First-principles data

1. ScNb₂Si₂ in P4/mbm: r2SCAN meta-GGA volume 16.4 Å³ per atom
2. GaAl₄N₂P₃ in Cm: MACE-MPA-0 (machine-learned potential) volume 16.6 Å³ per atom